First-principles data

Formula & Case & Method & Remark & Result \\
\hline
CpIr(COD)* -> (COD)Ir(cyclo[CCHCHCHCH])* + H* on iridium(211) & cod: 1,5-cyclooctadiene & harmonic transition-state theory on rev-vdW-DF2 & this method missed its lab check on barriers; an adsorbate's ring lies on the surface, and has nearly left its metal; the barrier may be far too high, as the path may not begin at the reactant's lowest pose; DFT didn't follow the whole path & log10 of the forward rate constant in s⁻¹ (200 °C) 1.7; log10 of the forward rate constant in s⁻¹ (300 °C) 3.6; log10 of the forward rate constant in s⁻¹ (400 °C) 4.9; log10 of the backward rate constant in s⁻¹ (300 °C, per site at unit coverages) -11.0 \\
bond-breaking step CH$_3$OH* → CH$_3$* + OH* on Ru(0001) with a pre-adsorbed (Cp) layer of 1.3 nm⁻² & supercell area of 1.59 nm² & harmonic transition-state theory on optB88-vdW//rev-vdW-DF2 & the same calculation in rev-vdW-DF2 missed its lab check on clean surfaces' barriers; a structure isn't fully relaxed; a lower path, on which other bonds change too, may exist & log10 of the forward rate constant in s⁻¹ (200 °C) -0.1; log10 of the forward rate constant in s⁻¹ (300 °C) 2.5; log10 of the forward rate constant in s⁻¹ (400 °C) 4.3; log10 of the backward rate constant in s⁻¹ (300 °C, per site at unit coverages) -5.4; log10 of the reaction probability per collision from the gas (300 °C, if the layer doesn't block it) -7.8 \\
reaction AlH3(N(CH3)3)* → AlH2(N(CH3)3)* + H* on Rh(111) precovered with 1.9 acac per nm² & 1.57 nm² cell, acac: acetylacetonate & harmonic transition-state theory on r²SCAN+rVV10//rev-vdW-DF2 & the same calculation in rev-vdW-DF2 missed its lab check on clean surfaces' barriers; it may split as it lands; the slab's lower magnetic state isn't used; may be too fast, as any rise to the separated fragments isn't counted & log10 of the forward rate constant in s⁻¹ (200 °C) 13.0; log10 of the forward rate constant in s⁻¹ (300 °C) 13.1; log10 of the forward rate constant in s⁻¹ (400 °C) 13.1 \\
Langmuir–Hinshelwood step CH$_3$OH* + O* → CH$_3$O* + OH* on the (110) surface of Mo precovered with 6.2 O per nm² & supercell area of 1.12 nm² & harmonic transition-state theory on RPBE//rev-vdW-DF2 & - & log10 of the forward rate constant in s⁻¹ (200 °C, per site at unit coverages) 9.6; log10 of the forward rate constant in s⁻¹ (300 °C, per site at unit coverages) 10.2; log10 of the forward rate constant in s⁻¹ (400 °C, per site at unit coverages) 10.6; log10 of the backward rate constant in s⁻¹ (300 °C, per site at unit coverages) 7.6 \\
reaction Ni(tmeda)Cl* → NiCl* + tmeda* on Al-terminated NiAl(100) & tmeda: tetramethylethylenediamine & harmonic transition-state theory on RPBE//rev-vdW-DF2 & no saddle was found on the path & log10 of the forward rate constant in s⁻¹ (200 °C) 9.4; log10 of the forward rate constant in s⁻¹ (300 °C) 10.3; log10 of the forward rate constant in s⁻¹ (400 °C) 10.9; log10 of the backward rate constant in s⁻¹ (300 °C, per site at unit coverages) 11.6 \\
surface step ZrHF$_3$* + H* → ZrF$_3$* + H$_2$* on the Al-terminated (110) surface of D0_23 ZrAl$_3$ & - & harmonic transition-state theory on r²SCAN+rVV10//rev-vdW-DF2 & the same calculation in rev-vdW-DF2 missed its lab check on barriers; the saddle is mainly another motion than the bond's breaking & log10 of the forward rate constant in s⁻¹ (200 °C, per site at unit coverages) -1.3; log10 of the forward rate constant in s⁻¹ (300 °C, per site at unit coverages) 1.6; log10 of the forward rate constant in s⁻¹ (400 °C, per site at unit coverages) 3.6; log10 of the backward rate constant in s⁻¹ (300 °C, per site at unit coverages) 7.8 \\